DFT results

## amorphous Si3N4 with 4.3 NH2 and 4.3 NH per nm², reaction [C2H3O2]* + HfI4 → I* + [C2H3O2]HfI3 at a full inhibitor layer of acetic acid (bound by AcOH + NH2* → C2H3O2* + NH3; 4.3 per nm²), 1.16 nm² cell, gas at 10 Pa
transition-state theory on rev-vdW-DF2//r²SCAN+rVV10 results
remark: not checked against measurements; its edge-sharing tetrahedra may be unusually reactive; one patch of a glass that a learned potential made; the slab has a lower form; with estimated vibrations
log10 of the rate constant of the reaction from the adsorbed state in s⁻¹ (250 °C): -12.7

## B₂Li₂Rh₃ (space group Pbam), after r2SCAN structural relaxation, unit cell with c < a < b
DFT (r2SCAN) results
mean Fermi velocity: 6.82 ×10⁵ m/s

## clean Si(100)-p(2×2) with buckled dimers, band of the antisymmetric C-H stretch of CH3 bonded to N (the lower in wavenumber of 2 such; one mode per cell) at the reacting site after the step Hf(NEtMe)4 → Hf(NEtMe)3* + NEtMe*, 1.2 nm² surface cell
DFT (PBEsol) results
remark: the product may have lower forms
harmonic wavenumber: 2926 cm-1

## amorphous InGaZnO4 of low density (5.53 g/cm³), Zn atom (bonded to 4 O; 3.39 Å from the defect) at interstitial H (charge -1; as H on metal; nearest metals Ga at 1.5 Å, Ga at 2.5 Å, Ga at 2.6 Å, Zn at 3.2 Å and Ga at 3.4 Å)
DFT (r2SCAN) results
remark: such values missed their lab check; a learned potential made the glass; usually not the lowest form at this charge; includes a lasting rearrangement of the glass; the sign means little, as η is near 1
quadrupole coupling C_Q of ⁶⁷Zn: 19.4 MHz
field-gradient asymmetry η: 0.91

## elementary reaction SiH₃CH₃* → CH₃* + SiH₃* on the Sc–Si termination of ScSi(010) (indices for a cell with c < a < b)
harmonic transition-state theory on rev-vdW-DF2 results
remark: this method missed its lab check on barriers
log10 of the forward rate constant in s⁻¹ (200 °C): 7.2
log10 of the forward rate constant in s⁻¹ (300 °C): 8.3
log10 of the forward rate constant in s⁻¹ (400 °C): 9.0
log10 of the reaction probability per collision from the gas (300 °C): 0.0

## gas-phase reaction B(NEtMe)3 → BH(NEtMe)2 + MeN=CHMe
PBE0-D3(BJ) results
remark: not checked against measurements
reaction enthalpy at 298 K: 144.6 kJ/mol
reaction entropy at 298 K and 1 bar: 196 J/(mol K)

## aluminum (space group Fm3̄m), unsupported (111) film with a thickness of 2.99 nm, made, [12̄1] transport, 13 ML slab, 300 K
PBEsol on rescaled r²SCAN geometries results
remark: not checked against measurements
ballistic conductance per width: 45.9 G₀/nm
ballistic conductance per cross-sectional area: 1.18 ×10¹⁵ S/m²
ratio to the bulk's ballistic conductance per area: 0.787
ratio to the bulk's conductivity (at the same constant relaxation time): 0.666

## polar orthorhombic (Pca21) ZrO2 with Sr on 3.12% of the cation sites and compensating vacancies on 1.56% of the O sites, (001) film at +2% biaxial strain, one quasi-random Zr31SrO63 cell, uniform polarization reversal with the polar and spacer layers swapping roles
DFT (r2SCAN) results
remark: not checked against measurements
switching barrier: 14.7 meV per formula unit
energy of the reversed state relative to the start, with the dopants left in place: 11.9 meV per formula unit
spontaneous polarization (half the charge switched along c): 38.1 μC/cm²

## loss of Cl⁻ from AlCl₂(NH₃) on gas-phase electron attachment to leave neutral AlCl(NH₃)
PBE0-D3(BJ)//ωB97X-D3(BJ) results
remark: not checked against measurements
thermochemical threshold energy at 0 K: 0.28 eV

## amorphous Ga2O3, O atom (bonded to 3 Ga; 3.90 Å from the defect) at an O vacancy (charge +2; the missing O was bonded to 3 Ga; nearest metals Ga at 2.3 Å, Ga at 2.4 Å, Ga at 2.7 Å, Ga at 3.0 Å and Ga at 3.3 Å)
DFT (r2SCAN) results
remark: such values missed their lab check; a learned potential made the glass
quadrupole coupling C_Q of ¹⁷O: -5.73 MHz
field-gradient asymmetry η: 0.44

## gas-phase reaction BiPh3 → BiPh2 + Ph
ωB97M(2)//PBE0-D3(BJ) results
remark: not checked against measurements
bond dissociation enthalpy at 298 K: 267.0 kJ/mol

## cadmium telluride (space group F4̄3m), (111) CTB, rotational twin, periodic images 34 Å apart
DFT (r2SCAN) results
remark: not checked against measurements
calculated band gap without the fault: 1.173 eV

## GaN (101̄0) face with all top gallium sites singly occupied by NH₂ and all top nitrogen sites singly occupied by hydrogen, C atom (in C6H6N; bonded to N and 2 C) of the adsorbed product of the step NH2* + aniline → NHPh* + NH3, θ = 1.01 nm⁻²
r²SCAN ΔSCF on r²SCAN+rVV10 geometries results
remark: not checked against measurements; the product may have lower forms
core-level C 1s binding-energy shift (relative to C bonded to N and 2 C in gaseous aniline): -1.78 eV
initial-state part of the C 1s shift (relative to C bonded to N and 2 C in gaseous aniline): -0.43 eV
final-state (screening) part of the C 1s shift (relative to C bonded to N and 2 C in gaseous aniline): -1.35 eV

## gaseous TiCp(NMe2)⁻, quartet, anion of: (cyclopentadienyl)(dimethylamido)titanium
ωB97X-D3(BJ) results
remark: a ground state's spin is unsure; more diffuse functions might bind the anion more
Ti-C distance (center to ligand): 2.364 Å
Ti-N distance: 2.043 Å
Cp-Ti-N angle: 179 degrees

## unmodified silver (111), ordered monolayer of the carboxylic acid C5H10O2 (R-COOH → RCOO* + ½ H2, R = butyl), grafting density 4.63 molecules/nm², 1 per simulation cell
optB88-vdW on rev-vdW-DF2 geometries results
remark: not checked against measurements; noisy by about 0.05 eV
work function of the uncoated surface: 4.78 eV

## reaction Mo((CH3)3CN)2Cl2* + Al(CH3)3* → Mo((CH3)3CN)2Cl* + Al(CH3)3Cl* on Mo(110)
rev-vdW-DF2 results
remark: this method puts whole depositions too far uphill; a pose with a barely broken bond is lower
reaction energy (each species adsorbed separately): 1.04 eV

## monoclinic hafnium oxide, tantalum-for-hafnium substitution (Ta_Hf), total magnetic moment 0 μB for q = +1 and 1 μB for q = 0
hybrid DFT (HSE06) results
transition level above valence band (+1/0): 4.58 eV
transition level below conduction band (+1/0): 1.14 eV

## 2H-MoSe2 (P63/mmc) with Nb on 2% of the Mo sites (3.2×10²⁰ cm⁻³), bulk layered crystal, periodic array of neutral dopants, at the undoped r2SCAN+rVV10 lattice, no spin-orbit coupling
r²SCAN on r²SCAN+rVV10 geometries results
remark: not checked against measurements
energy of the conduction valley at 0.25 of the way from K to H relative to the band edge (undoped host): 0.179 eV
change on doping in the energy of the conduction valley at 0.25 of the way from K to H relative to the band edge: 0.004 eV
depth of the valence valley at K below the valence band edge (undoped host): 0.323 eV
change on doping in the depth of the valence valley at K below the valence band edge: -0.035 eV

## rock salt Al0.75Sc0.25N with Hf on 6.25% of the cation sites and compensating vacancies on 2.08% of the cation sites, stress-free, one quasi-random Al32Sc12Hf3N48 cell
r²SCAN+rVV10 results
mean Bader charge of Al: 2.53 e
mean Bader charge of Sc: 1.89 e
mean Bader charge of Hf: 2.38 e
mean Bader charge of N: -2.31 e

## free pair of neutral zinc and bismuth atoms, best candidate found for the electronic ground state
scalar-relativistic r²SCAN results
highest occupied orbital energy (0.35 Å apart): -3.90 eV
highest occupied orbital energy (0.4 Å apart): -4.07 eV
highest occupied orbital energy (0.45 Å apart): -2.34 eV
highest occupied orbital energy (0.5 Å apart): -2.07 eV
highest occupied orbital energy (0.6 Å apart): -2.07 eV
highest occupied orbital energy (0.7 Å apart): -1.89 eV

## clean Si0.5Ge0.5(001)-2×1, gain peak (mostly the Si-H stretch of SiH bonded to Ge and two Si) in the infrared difference spectrum (after less before, reacting groups only, field normal to the surface, 20 cm-1 line width) of the step AsH3(g) → AsH2* + H* (at the two atoms of one dimer (bare Si and bare Si)), 2.5 nm² cell
r²SCAN+rVV10 results
remark: not checked against measurements; this method's intensities are noisy on Si and Ge, and weak ones by twofold or more; the product may have lower forms
infrared intensity gained (per cell, as that of one line of the same height): 15 km/mol

## gaseous ZnCl2, name: zinc dichloride
CCSD(T)//ωB97X-D3(BJ) results
vertical ionization energy: 11.80 eV

## the gas-phase dissociative ionization e⁻ + InBr3(PMe3) → InBr2(PMe3)⁺ + Br + 2 e⁻
PBE0-D3(BJ)//ωB97X-D3(BJ) results
remark: not checked against measurements
thermochemical threshold energy at 0 K: 9.68 eV

## adsorbed MoOCl₄ on a dried amorphous SiO₂ surface having strained, exposed Si atoms and 1.4 free OH groups per nm², associative (non-dissociative) adsorption at 0.69 nm⁻²
RPBE-D3//r²SCAN+rVV10 results
remark: the same calculation in r2SCAN+rVV10 missed its lab check; one small patch, and a learned potential made the glass; the surface is metastable, as it has a lower form; at best metastable, as a reacted form is lower in r2SCAN+rVV10
adsorption energy (negative if bound): -0.64 eV

## t-phase HfO₂ (space group P42/nmc) with 6.25 cation% Al and 6.25 cation% P, σ = 0, single SQS configuration, Hf₂₈Al₂P₂O₆₄
DFT (r2SCAN) results
remark: not checked against measurements; the tetragonal cell is distorted, and is tetragonal only on average
mean optical permittivity: 4.50

## fluorite-type cobalt disilicide, tin-for-cobalt substitution (Sn_Co)
RPBE results
remark: not checked against measurements
relaxation volume: 21.3 Å³
slope of the formation energy with tensile biaxial strain in the (001) plane: -170 meV/%
slope of the formation energy with tensile strain under uniaxial stress along [100]: -52 meV/%

## gas-phase reaction AlMe2(OPh) → AlMe2 + OPh
ωB97M(2)//PBE0-D3(BJ) results
remark: not checked against measurements
bond dissociation enthalpy at 298 K: 431.3 kJ/mol

## Zn on Ge's site in free-standing monolayer GeSe (puckered)
hybrid DFT (HSE06) results
remark: an unsure charge correction; such values missed their lab check
transition level above valence band (+2/0): -0.52 eV
transition level below conduction band (+2/0): 2.43 eV
transition level relative to the vacuum level (+2/0): -5.63 eV

## amorphous In-Ga-Zn oxide (In:Ga:Zn = 1:1:4), In atom (neighbours O at 2.07, 2.10, 2.10, 2.24 and 2.33 Å; nearest metal Zn at 3.06 Å; 4.61 Å from the defect) at an O vacancy (charge +1; the missing O was bonded to 2 Ga and 1 Zn; nearest metals Ga at 1.6 Å, Zn at 1.8 Å, Ga at 2.0 Å, Ga at 3.3 Å and Ga at 3.4 Å)
DFT (r2SCAN) results
remark: not checked against measurements; a learned potential made the glass; it may ionize in a larger cell; this method's Ga and In couplings were 30 to 70% too small in two measured radicals; the isotropic part lacks core polarization; this form is never the stable one in HSE06
isotropic ¹¹⁵In hyperfine coupling: 354 MHz
principal ¹¹⁵In hyperfine value (smallest in size): 349 MHz
principal ¹¹⁵In hyperfine value (middle in size): 349 MHz
principal ¹¹⁵In hyperfine value (largest in size): 363 MHz

## free pair of neutral ruthenium and palladium atoms, stationary Pd atom bombarded by Ru at the stated lab energy, classical treatment, repulsive wall only, lowest state found
scalar-relativistic r²SCAN results
remark: not checked against measurements
nuclear stopping cross section (at 195 eV): 452 eV Å²
nuclear stopping cross section (at 585 eV): 894 eV Å²
nuclear stopping cross section (at 1950 eV): 1760 eV Å²
nuclear stopping cross section (at 5849 eV): 2900 eV Å²

## rutile rhodium dioxide
rev-vdW-DF2 results
remark: not checked against measurements; open d shells are described poorly without a U
harmonic enthalpy of formation at 298 K (from solid Rh and O2 gas at 1 bar): -0.925 eV/atom

## CH₃CHC(ads) → CH₂CHC(ads) + H(ads) on Al-terminated Al₃Ta(110)
rev-vdW-DF2 results
C-H distance in the transition state (breaking bond): 1.79 Å
magnitude of the transition state's imaginary frequency (rigid slab): 766 cm-1
net Bader charge on the adsorbate in the transition state: -2.18 e
zero-point correction to the forward barrier: -0.19 eV